Computed values

a hcp Hf(10-10) slab (13.7 Å thick layer) was studied in PBEsol, where its surface formation energy equals 2.06 J m⁻². Within rigid-ion Morse (force field), the (010) surface of Sc2TiSiO7 (space group Cm) (13.0 Å film) is found to have a surface formation energy of 1.51 J m⁻². a tetragonal CoNiSi4(101) slab (space group P4/mmm) (9.2 Å thick layer) was studied in LDA (remark: doubtful: it includes the strain energy of another functional's geometry), where its surface formation energy equals 1.63 J m⁻². The (100) surface of Hg4ZnTe5 (space group I-4m2) (9.3 Å film) was studied in Stillinger-Weber (force field), where its surface formation energy equals 0.47 J m⁻². Within PET-OMAD-S (machine-learned potential), the (001) surface of K3SbS4 (space group I-43m) (15.3 Å film) is found to have a surface formation energy of 0.23 J m⁻². Within PBE, an orthorhombic MoNi3(100) slab (space group Pmmn) (8.3 Å thick layer) (remark: doubtful: it includes the strain energy of another functional's geometry) is found to have a surface formation energy of 2.23 J m⁻². The (110) surface of beta1-NiZn (space group P4/mmm) (11.3 Å film) was studied in LDA (remark: doubtful: it includes the strain energy of another functional's geometry), where its surface formation energy equals 2.64 J m⁻². a Si-II(001) slab (7.2 Å thick layer) was studied in RPBE, where its surface formation energy equals 0.82 J m⁻². When Si (Fd-3m) is measured, the surface energy is 1.24 J/m². The (110) surface of WMoGe2Si2 (space group P4mm) (4.6 Å film) was studied in PBEsol (remark: doubtful: it includes the strain energy of another functional's geometry), where its surface formation energy equals 2.15 J m⁻². a trigonal MgZnSSe(11-20) slab (space group P3m1) (6.0 Å thick layer) was studied in PET-MAD-S 1.6 (machine-learned potential), where its surface formation energy equals 0.46 J m⁻². a tetragonal Sr2HfTiO6(100) slab (space group I4/m) (8.5 Å thick layer) was studied in MACE-MPA-0 (machine-learned potential), where its surface formation energy equals 1.07 J m⁻². Within LAK, the (001) surface of TiO2(B) (space group C2/m) (19.0 Å film) (remark: doubtful: it includes the strain energy of another functional's geometry) is found to have a surface formation energy of 0.65 J m⁻². Experiment gives TiO2 (rutile, P42/mnm) a mean surface energy of 2.2 J/m² (calorimetry). a β-Si3N4(0001) slab (5.9 Å thick layer) was studied in PBEsol+D3 (remark: doubtful: it includes the strain energy of another functional's geometry), where its surface formation energy equals 3.09 J m⁻². Experimentally, Si3N4 (phase not stated) has a mean surface energy of 1.8 J/m² (clean powder). The (100) surface of YNi2B2C (space group I4/mmm) (7.1 Å film) was studied in PBE, where its surface formation energy equals 2.13 J m⁻². Within PBE, an orthorhombic AlSb(110) slab (space group Cmcm) (16.7 Å thick layer) (remark: doubtful: it includes the strain energy of another functional's geometry) is found to have a surface formation energy of 0.31 J m⁻². a fcc Ni(111) slab (6.0 Å thick layer) was studied in WC (remark: doubtful: it includes the strain energy of another functional's geometry), where its surface formation energy equals 2.29 J m⁻². In experiments on Ni (Fm-3m), the mean surface energy is 1.73 J/m². an orthorhombic TiPd2Ag(100) slab (space group Pmmn) (6.9 Å thick layer) was studied in EAM (force field), where its surface formation energy equals 1.32 J m⁻². Within MACE-MPA-0 (machine-learned potential), an orthorhombic Ti2MoSi6(001) slab (space group C222) (19.6 Å thick layer) is found to have a surface formation energy of 1.71 J m⁻². Within PET-OMAD-S (machine-learned potential), a tetragonal Ta2Si(101) slab (space group I4/mcm) (9.7 Å thick layer) is found to have a surface formation energy of 2.74 J m⁻². The (001) surface of Al4SiO8 (space group C2/m) (22.1 Å film) was studied in MACE-MPA-0 (machine-learned potential), where its surface formation energy equals 1.53 J m⁻². a rhombohedral Si5CGe4(11-20) slab (space group R3m) (7.5 Å thick layer) was studied in LDA (remark: doubtful: it includes the strain energy of another functional's geometry), where its surface formation energy equals 1.03 J m⁻². Within PBE, an epsilon-Au3In(100) slab (9.4 Å thick layer) (remark: doubtful: it includes the strain energy of another functional's geometry) is found to have a surface formation energy of 0.45 J m⁻². a trigonal MgGeN2(11-20) slab (space group P3m1) (6.5 Å thick layer) was studied in PBE+D3(BJ) (remark: doubtful: it includes the strain energy of another functional's geometry), where its surface formation energy equals 1.47 J m⁻². Within PBEsol, an orthorhombic ScNbSi4(110) slab (space group F222) (4.2 Å thick layer) is found to have a surface formation energy of 1.71 J m⁻².